Simulation summary

ordered MoSe₁.₅Te₀.₅, neutral vacant tellurium site (Va_Te) in a sheet, 36-atom simulation cell
functional: DFT-PBEsol
remark: doubtful
VBM depth below vacuum: 5.43 eV

KHS [R3m], (11-20) surface, 4.9 Å film
functional: HSE06+BSE
electron–hole binding energy of the lowest direct excitonic state: 2.089 eV
spectral position of the lowest-energy bright exciton: 2.104 eV

Mn5Fe2Ni3 [P4/mmm]
functional: hybrid DFT (HSE06)
remark: doubtful: it includes the strain energy of another functional's geometry
ΔHf: 0.08 eV atom⁻¹

cubic barium fluoride, (110)-oriented surface, film thickness 8.7 Å
functional: hybrid DFT (HSE06)
VBM depth below vacuum: 7.89 eV

Pb₂OF₂ [P4₂/nmc], (100)-oriented surface, film thickness 8.2 Å
functional: DFT (r2SCAN)
specific surface energy: 0.35 J/m^2

AlPd₆Mo [P4/mmm], neutral vacant palladium site (Va_Pd) (next to 4 Al and 8 Pd), 32-atom supercell, elemental reference states
functional: OFR2
remark: doubtful: it includes the strain energy of another functional's geometry
formation energy: 1.66 eV

Ir₇Co₃Fe₂ [Cmmm]
functional: DFT-PBEsol
density of states within about 0.4 eV of the Fermi energy: 1.230 states/eV per atom
spin polarisation in the vicinity of the Fermi level: -0.17 %
arithmetic mean of the Voigt and Reuss shear moduli: 173.7 GPa
Young's modulus (Voigt–Reuss–Hill average): 432.8 GPa
ω_max(Γ) of the simulation cell: 250.2 1/cm
highest spin moment of any atom: 2.216 Bohr magnetons

Al₂Ag₅ [I4/mmm]
functional: DFT (r2SCAN)
density of states within about 0.2 eV of the Fermi energy: 0.246 states/eV per atom

Mo₃WTaN₅ [P3m1], neutral vacant nitrogen site (Va_N) (site 3 of 5), 40-atom simulation cell
functional: optB86b-vdW
density of states within about 0.4 eV of the Fermi energy: 0.484 states/eV per atom

Rh₃Si [I4/mcm], (101)-oriented surface, film thickness 6.5 Å
functional: DFT-PBEsol
density of states within about 0.2 eV of the Fermi energy: 1.059 states/eV per atom

InTi₃S₆ [R3̄], (112̄0)-oriented surface, film thickness 11.6 Å
functional: DFT (r2SCAN)
density of states within about 0.2 eV of the Fermi energy: 0.396 states/eV per atom

RhRb₃H₆ [Fm3̄m], (110)-oriented surface, film thickness 9.1 Å
functional: DFT-PBEsol
electron affinity: 1.83 eV

CoTi₂ [I4/mmm], (100)-oriented surface, film thickness 11.8 Å
functional: hybrid DFT (HSE06)
remark: doubtful: it includes the strain energy of another functional's geometry
specific surface energy: 2.45 J/m^2

TiZr₂Se₆ [P3̄1m], 2D form, 1 layer thick
functional: vdW-DF3-opt2
VBM depth below vacuum: 5.54 eV

InGdS₂ [R3̄m]
functional: r²SCAN+SOC
highest spin moment of any atom: 6.738 Bohr magnetons
largest magnitude of the atomic orbital moment μL: 0.002 Bohr magnetons

CdAt2 [R-3m]
functional: DFT-PBEsol
remark: doubtful
hole effective mass mh* harmonically averaged over directions: 0.747 m_e

Au₂KRbS₂ [Amm2]
functional: mBJ
calculated largest eigenvalue gap in the neighborhood of the Fermi level: 3.183 eV
calculated highest occupied to lowest unoccupied eigenvalue gap: 3.183 eV

GaPdLa [P6̄m2]
functional: DFT (LDA)
density of states within about 0.4 eV of the Fermi energy: 0.765 states/eV per atom

ZnRu7Si8 [I4/mmm], close pair
functional: hybrid DFT (HSE06)
remark: doubtful: it includes the strain energy of another functional's geometry
pair interaction energy (negative = attractive): -0.271 eV

Na₂FrP [Pmmn], (100)-oriented surface, film thickness 5.0 Å
functional: r²SCAN+D4
specific surface energy: 0.33 J/m^2

La4Si2Sb [I-42d], Ni substituting for Si, 1 in 8
functional: hybrid DFT (HSE06)
density of states within about 0.4 eV of the Fermi energy: 0.554 states/eV per atom

Sc2ZrNiAu2Al3 [Amm2], (010) surface, 18.7 Å film
functional: MS1
density of states within about 0.2 eV of the Fermi energy: 0.588 states/eV per atom

Ir₂Sr₄O₉ [P3̄m1]
functional: MACE-MPA-0 (machine-learned potential)
arithmetic mean of the Voigt and Reuss shear moduli: 45.12 GPa
Young's modulus (Voigt–Reuss–Hill average): 116.0 GPa
elastic tensor component C11: 157.1 GPa
elastic tensor component C12: 66.17 GPa
elastic tensor component C13: 65.86 GPa
elastic tensor component C33: 112.9 GPa

NaHgSe [C2/m], (010) surface, 5.4 Å film
functional: DFT-PBEsol
electron affinity: 2.93 eV